formula	case	functional	remark	result
reaction 10/3 Al(CH3CH(CH2)CH3)3(g) + RuCl4(g) → RuAl2(s) + 4/3 AlCl3(g) + 10 CH3C(CH2)CH3(g) + 5 H2(g)	-	RPBE//rev-vdW-DF2	this method missed its lab check, putting depositions too far uphill	ΔE<sub>elec</sub> of reaction -3.05 eV; Δ<sub>r</sub>G at 200 °C, p<sub>i</sub> = 1 bar for every gas -12.75 eV; Δ<sub>r</sub>G at 300 °C, p<sub>i</sub> = 1 bar for every gas -14.47 eV; Δ<sub>r</sub>G at 400 °C, p<sub>i</sub> = 1 bar for every gas -16.20 eV
wurtzite gallium nitride	N–Si defect pair (N<sub>i</sub>–Si<sub>Ga</sub>), charge +1, Cs symmetry, local vibrational mode: the highest of 11, mainly a stretch of N-N	RPBE at r²SCAN's lattice	-	ω<sub>harm</sub> 1268 cm⁻¹